Simulation summary

Cs2BaS2 (R-3m) by r²SCAN+rVV10 => computed ΔE (lowest direct gap − fundamental gap, free-standing 1L) 0.00 eV, single-layer E_vac − E_VBM (E_vac − EF for a metal) 1.94 eV, vacuum level offset ΔE_vac between the two sides of an isolated layer 0.00 eV, computed band gap increase from bulk to freestanding monolayer -0.99 eV, isolated-layer net areal moment density m/A 0 μB per nm²
CdCl2-type CoCl2 by r²SCAN+rVV10 => computed ΔE (lowest direct gap − fundamental gap, free-standing 1L) 0.08 eV, single-layer E_vac − E_VBM (E_vac − EF for a metal) 6.87 eV, vacuum level offset ΔE_vac between the two sides of an isolated layer 0.00 eV, computed band gap increase from bulk to freestanding monolayer 0.00 eV, isolated-layer net areal moment density m/A 27.9 μB per nm²
MgH2F4 (P21/c), orbitals: F H Mg by r²SCAN+rVV10 => computed ΔE (lowest direct gap − fundamental gap, free-standing 1L) 0.00 eV, single-layer E_vac − E_VBM (E_vac − EF for a metal) 10.45 eV, vacuum level offset ΔE_vac between the two sides of an isolated layer 0.00 eV, computed band gap increase from bulk to freestanding monolayer 0.45 eV, isolated-layer net areal moment density m/A 0 μB per nm²
ZrH4Si2O4 (P-4m2) by r²SCAN+D4 => computed ΔE (lowest direct gap − fundamental gap, free-standing 1L) 0.02 eV, single-layer E_vac − E_VBM (E_vac − EF for a metal) 7.39 eV, vacuum level offset ΔE_vac between the two sides of an isolated layer 0.00 eV, computed band gap increase from bulk to freestanding monolayer 0.31 eV, isolated-layer net areal moment density m/A 0 μB per nm²
molysite (FeCl3) (R-3) by r²SCAN+U+rVV10 => computed ΔE (lowest direct gap − fundamental gap, free-standing 1L) 0.22 eV, single-layer E_vac − E_VBM (E_vac − EF for a metal) 8.04 eV, vacuum level offset ΔE_vac between the two sides of an isolated layer 0.00 eV, computed band gap increase from bulk to freestanding monolayer 0.00 eV, isolated-layer net areal moment density m/A 31.2 μB per nm²
beta-As2Te3 (R-3m) by r²SCAN+D4 => computed ΔE (lowest direct gap − fundamental gap, free-standing 1L) 0.08 eV, single-layer E_vac − E_VBM (E_vac − EF for a metal) 4.98 eV, vacuum level offset ΔE_vac between the two sides of an isolated layer 0.00 eV, computed band gap increase from bulk to freestanding monolayer 0.39 eV, isolated-layer net areal moment density m/A 0 μB per nm²
RbKO (R-3m) by vdW-DF3-opt2 => computed ΔE (lowest direct gap − fundamental gap, free-standing 1L) 0.27 eV, single-layer E_vac − E_VBM (E_vac − EF for a metal) 1.94 eV, vacuum level offset ΔE_vac between the two sides of an isolated layer 0.00 eV, computed band gap increase from bulk to freestanding monolayer -0.48 eV, isolated-layer net areal moment density m/A 0 μB per nm²
BiInTe3 (P3m1) by rev-vdW-DF2 => computed ΔE (lowest direct gap − fundamental gap, free-standing 1L) 0.11 eV, single-layer E_vac − E_VBM (E_vac − EF for a metal) 5.30 eV, vacuum level offset ΔE_vac between the two sides of an isolated layer 0.79 eV, computed band gap increase from bulk to freestanding monolayer 0.20 eV, isolated-layer net areal moment density m/A 0 μB per nm²